Calculated properties

## AgIn2AsSe2 (space group Cm), (51-2) surface
r²SCAN+rVV10 results
surface energy: 0.56 J/m²